First-principles data

When orthorhombic TaBr₂Cl₂ [Immm, #71] is calculated with r2SCAN+rVV10, the formation energy per atom is -1.35 eV/atom.
We ran r²SCAN on orthorhombic Rh₅FeHf₆ [Cmmm, #65] and found that its Hf–Fe nearest-neighbor distance is 2.78 angstrom and its Hf–Rh nearest-neighbor distance is 2.79 angstrom.
We ran r²SCAN on monoclinic W₂Sc₂C₃ [C2/m, #12] and found that its ε_2 at 3 eV excluding the intraband (Drude) term is 12 and its ε_2 at 5 eV excluding the intraband (Drude) term is 9.0.
When rhombohedral BiBa₂Cl [R3̄m, #166] is calculated with r2SCAN+rVV10 shifted to the HSE06 gap, the n(E ⊥ c) at 589 nm is 2.97 and the index of refraction along c at a wavelength of 589 nm is 3.28.
When hexagonal Al₄Pd₆Sr [P6̄m2, #187] is calculated with r²SCAN, the elastic constant C11 is 189 GPa, the elastic constant C12 is 95.6 GPa, the elastic constant C13 is 100 GPa, the elastic constant C33 is 176 GPa and the elastic constant C44 is 62.2 GPa.
We ran r2SCAN+rVV10 on RbHg2Br4 [P1] and found that its hull distance is 65 meV/atom, its cohesive energy is 2.08 eV/atom, its ρ is 5.53 g cm⁻³ and its ΔE_f with SOC is -0.898 eV/atom.
We ran r2SCAN shifted to the HSE06 gap on cubic Cd₃CaCs₄F₁₂ [Im3̄m, #229] and found that its lowest photon energy with direct absorption coefficient α_dir ≥ 10 μm⁻¹ is 7.64 eV, its direct absorption coefficient at 589 nm is 0.00 per μm and its ideal solar cell efficiency for a 0.5 μm thick absorber with direct absorption only is 0.0 %.
We ran r²SCAN on monoclinic CrV₂As₄ [C2/m, #12] and found that its EFG tensor eigenvalue V_zz for V is -3.16 ×10²¹ V/m², its V quadrupolar asymmetry parameter η_Q is 0.12, its magnitude of C_Q(V) is 3.97 MHz, its max. NQR freq. (V) is 0.850 MHz, its EFG tensor eigenvalue V_zz for Cr is -0.91 ×10²¹ V/m² and its Cr quadrupolar asymmetry parameter η_Q is 0.37.
We ran r²SCAN on cubic V₆SiP [Pm3̄, #200] and found that its minimum V–V interatomic distance is 2.28 angstrom, its V–P nearest-neighbor distance is 2.59 angstrom and its V–Si nearest-neighbor distance is 2.60 angstrom.
We ran r²SCAN on rhombohedral ZnHgO₂ [R3̄m, #166] and found that its conduction-band effective mass parallel to the ab plane is 0.52 m₀ and its effective electron mass in the c direction is 0.23 m₀.
We ran r2SCAN + spin-orbit coupling on rhombohedral ZnYPS [R3̄m, #166] and found that its valence-band split-off energy is 0.061 eV, its valence-band spin-splitting energy is 0.00 meV, its spin-splitting coefficient α_VB is 0.00 eV Å, its energy separation of the spin-split conduction bands is 0.00 meV and its conduction band spin splitting parameter α_c is 0.00 eV Å.
When rhombohedral Co₉Hf₂Sc [R3̄m, #166] is calculated with r²SCAN, the unsigned on-site spin magnetic moment (Sc, w/ SOC) is 0.33 Bohr magnetons, the unsigned on-site spin magnetic moment (Hf, w/ SOC) is 0.33 Bohr magnetons and the total spin magnetization with SOC is 11.53 μB per formula unit.
When rhombohedral Ag₂PtIrBa₆ [R3, #146] is calculated with r²SCAN, the computed band-gap energy (incl. SOC) is 0.00 eV.
We ran r²SCAN on Rh4Ir [I4/m] and found that its (ρλ)_max (worst transport axis) is 4.00 ×10⁻¹⁶ Ω m².
We ran r2SCAN shifted to the HSE06 gap on rhombohedral NpY₃Rb₃O₈ [R3̄m, #166] and found that its static index of refraction (electronic only) is 1.78, its ε_inf is 3.16, its n(589 nm) is 1.80, its birefringence in the long-wavelength limit is 0.092, its optical anisotropy Δn (589 nm) is 0.099 and its Abbe no. is 39.
When monoclinic Sr₄GeTeI₂ [P2/m, #10] is calculated with r2SCAN+rVV10, the formation energy per atom is -1.51 eV/atom.